Simulation summary

PBE+D3(BJ) run on TiHfSe₄ in C2/m, monoclinic, 2D slab, 1 layer finished: formation enthalpy = -1.10 eV per atom
PET-OMat-S (machine-learned potential) run on ZnCd₂MgTe₄ in Cm, monoclinic (remark: without LO-TO splitting) finished: highest Γ-point phonon frequency = 243 1/cm
DFT-PBEsol run on Li₄Cl₃Br in C2/m, monoclinic finished: calculated minimum vertical band gap = 5.497 eV
DFT-PBEsol run on Al₆TeS₂Se₃, 2D slab (remark: doubtful: the cell and its end members may not have kept one structure) finished: mixing energy relative to isostructural Al₂TeSe and Al₂SSe sheets = -10.57 meV atom⁻¹
PET-MAD-S 1.6+D3(BJ) (machine-learned potential) run on tetradymite-type Sb₂SeTe₂ in R3̄m, rhombohedral, 2D slab, 2 layers finished: cleavage energy = 0.35 J m⁻²
HSE06@PBE run on KO₃Br in R3m, rhombohedral finished: calculated electronic band gap = 5.25 eV
DFT (LDA) run on Fe2P-type Pd₂Si, (101̄0) slab, 22.2 Å film finished: surface energy σ = 1.87 J m⁻²
optB88-vdW run on TiHfO₄ in Pc, monoclinic, (010) slab, 15.8 Å film finished: E_vac − E_VBM = 8.24 eV
DFT-PBEsol run on TiBiRu2O6 in R3 finished: formation enthalpy = -1.43 eV per atom
SevenNet-0+D3(BJ) (machine-learned potential) run on TiSn2S4Se2 in Cm finished: arithmetic mean of the Voigt and Reuss shear moduli = 15.82 GPa, polycrystalline Young's modulus (Hill) = 41.00 GPa, ν_H = 0.295
DFT (r2SCAN) run on FeTeO₄F in C2/c, monoclinic (remark: not the ground state) finished: maximum site-projected spin moment = 3.991 Bohr magnetons
hybrid DFT (HSE06) run on ZrHfO₄, thin film exposing the (010) face, about 7 Å thick ({100} on the underlying tetragonal axes) finished: calculated electronic band gap = 5.13 eV
optB88-vdW run on TiSeS in P3̄m1, trigonal, neutral titanium vacancy (V_Ti) (next to 6 Se), 24-atom cell finished: near-Fermi-level density of states (DOS, window half-width ≈ 0.4 eV) = 0.449 states/eV per atom
PET-OMat-S+D3(BJ) (machine-learned potential) run on SnZn₂GeO₆ in R3, rhombohedral, neutral germanium antisite on the zinc site (Ge_Zn) (site 1 of 2), 40-atom cell, from the pure elements finished: defect formation energy = 1.80 eV
DFT-PBE run on SiO₂ in P1, triclinic, substitutional phosphorus impurity at the oxygen site (P_O) (site 1 of 8), 1 in 16 finished: a-axis lattice constant = 4.967 Å, unit cell dimension b = 7.158 Å, c-axis lattice parameter = 7.375 Å, average bond length at the dopant site (2 nearest neighbors) = 2.241 Å, relative variation of the volume per atom = 1.159 %
DFT-PBEsol run on O3-MoLiO₂, (112̄0) slab, 8.3 Å film finished: mean NN distance = 2.000 Å, slab thickness d between the centres of the outermost atoms = 7.094 Å, closest atom–atom distance = 1.937 Å